Calculated properties

Crystal & Symmetry & Method & Bulk modulus B [GPa] \\
\hline
CaTiIrGa & F$\bar{4}$3m, cubic & r2SCAN meta-GGA & 133 \\